Formula; Symmetry; System; Theory; Theoretical E_CBM − E_VBM of the bands used [eV]
strontium disulfide; I4/mcm, #140; temperature: 300, carriers: holes, doping: 19; r²SCAN's bands with HSE06+D3's correction to the gap (without spin-orbit coupling); 2.34